Crystal; System; Theory; Remark; Result
amorphous InGaZnO4 (cooled at 3 K/ps); "In atom (bonded to 6 O; 3.08 Å from the defect) at an O vacancy with one H 2.2 Å away (charge -1; as H on metal; the missing O was bonded to 1 In, 1 Ga and 2 Zn; the metals nearest to the vacant site are Ga at 1.7 Å, Zn at 1.8 Å, Zn at 2.3 Å, In at 2.4 Å and Zn at 2.9 Å)"; r2SCAN; "not checked against measurements; a learned potential made the glass; metals trap two of the electrons, and in HSE06 such forms are almost never as stable as charge +1; without the cell's charged background, about 0.2 eV higher per unit of positive charge; with the core hole its sign may differ"; "initial-state indium 1s core-electron binding energy minus its mean value in the film without defects -0.19 eV; initial-state In 1s core-level shift (CLS) from the same atom's binding energy in the pristine structure 0.08 eV"
amorphous Ga-Zn oxide (Ga:Zn = 5:1); "Ga atom (bonded to 4 O; 3.29 Å from the defect) at an O vacancy holding one H (charge +1; as H on metal; the missing O was bonded to 2 Ga and 1 Zn; nearest metals Ga at 2.0 Å, Ga at 2.0 Å, Zn at 2.6 Å, Ga at 3.1 Å and Ga at 3.3 Å)"; LAK on r2SCAN geometries; "such values missed their lab check; a learned potential made the glass"; C_Q(⁷¹Ga) 18.2 MHz
amorphous In-Ga-O with In:Ga = 1:1; "Ga atom (bonded to 5 O; to 4 O without the defect; 3.98 Å from the defect) at an O vacancy (charge +2; the missing O was bonded to 1 In and 2 Ga; nearest metals Ga at 1.7 Å, Ga at 1.8 Å, In at 2.1 Å, Ga at 2.9 Å and Ga at 3.2 Å)"; LAK on r2SCAN geometries; "such values missed their lab check; a learned potential made the glass; includes a lasting rearrangement of the glass; the sign means little, as η is near 1"; C_Q(⁷¹Ga) 12.1 MHz
In-Ga-Zn oxide (amorphous, 1:2:1 metal atomic ratio); "O atom (bonded to 1 Ga and 3 Zn; 2.82 Å from the defect) at interstitial H (charge +1; as a hydroxyl; nearest metals In at 2.6 Å, Zn at 2.7 Å, In at 2.8 Å, Zn at 2.9 Å and In at 3.0 Å)"; LAK on r2SCAN geometries; "such values missed their lab check; a learned potential made the glass"; ¹⁷O NMR quadrupolar coupling parameter C_Q 1.90 MHz